DFT results

r2SCAN on HSE06 geometries gives Ti on Al's site next to interstitial H in wurtzite AlN (space group P63mc) (charge -2, spin 1, about Cs symmetry, nucleus: Al with 4 N at 1.82 to 1.91 Å, 3.07 Å from the atom with the most spin, mean of 2 alike) a ²⁷Al quadrupolar coupling constant of -4.24 MHz and a Voronoi atomic spin population ρ of 0.011 electrons. ωB97X-D3(BJ) predicts that gaseous Co(CO)(NO)(NMe3) (name: carbonyl(nitrosyl)(trimethylamine)cobalt) has a ZPVE of 3.765 eV. LDA on r2SCAN+rVV10 geometries predicts that a ferroelectric o-phase (Pca21) HfO2 (001) layer between two grounded Ti-terminated TiN (111) contacts (8 cation planes thick, rock-salt TiN strained to fit the film, abrupt single-domain model, polarization counted from cubic fluorite, with 1/2 O removed and 1/2 F added for each outermost cation at its top interface, polarized away from the top interface) (remark: not checked against measurements; includes any change in the interface's reconstruction) has an energy change from the stoichiometric interface (relative to O2 and F2 at 0 K, uncorrected) of 0.99 eV per O replaced. r2SCAN-D4//ωB97X-D3(BJ) predicts that the gas-phase oxidative addition MoHCp(CO)2 + HI → MoH2CpI(CO)2 (remark: the same calculation in ωB97M-V missed its lab check on transition metals' reaction enthalpies) has a H(products) − H(reactants) at 298 K of -159.3 kJ mol⁻¹. transition-state theory on rev-vdW-DF2 on r2SCAN+rVV10 geometries gives one F atom on free-standing graphene with a six-atom hole (one ring) whose 6 rim atoms are replaced by O (remark: not checked against measurements; an electronic state is unsure; rough, by a factor of ten or more; no tunnelling) a base-10 logarithm of the through-sheet barrier-crossing rate in s⁻¹ (from the landing position, 25 °C) of -14.0 and a base-10 logarithm of the through-sheet barrier-crossing rate in s⁻¹ (from the landing position, 400 °C) of 1.4. PBEsol on r2SCAN geometries gives platinum interstitial migration in Ta2C (space group P-3m1) (remark: not checked against measurements; a lower path may be missing) a barrier to migration parallel to the (001) plane of 3.64 eV, an upper limit on the migration energy for diffusion in all three dimensions of 4.03 eV and a transition-state solution energy of Pt, highest saddle, vs. elemental bulk Pt of 8.62 eV. LDA on r2SCAN+rVV10 geometries predicts that (0001)-oriented wurtzite Al0.67Sc0.33N between short-circuited titanium-terminated TiN(111) electrodes (8 cation layers, zigzag-chain ordered alloy, rock-salt TiN lattice-matched to the film, abrupt monodomain, interfacial electrode metal plane at the top interface substituted by W, polarization directed toward the top interface) (remark: the same calculation in HSE06 missed its lab check; the electrode is strained by up to 5.6%; an electrode reconstructed) has an n-type Schottky barrier with polarisation pointing away from the interface of 0.49 eV, a φ_Bn at the interface where P points from the film into the electrode of 1.14 eV, an E_F − E_V at the interface that the polarisation points away from of 2.33 eV and a Schottky barrier for holes Φ_Bp (P toward the contact) of 1.68 eV. DD-r2SCAN gives a calcium–magnesium defect pair (Ca(Ga)–Mg(Ga)) in β-Ga2O3 (ground-state configuration in each charge state) (remark: the pair may not be bound; its two charges lie on unlike sites or axes; not checked against measurements) an ε(0/-1) − E_v of 1.42 eV, a pressure coefficient of the (0/-1) transition level relative to the valence band maximum of 5 meV/GPa and a d(E_C − E_T)/dp, 0/-1 level of 40 meV/GPa.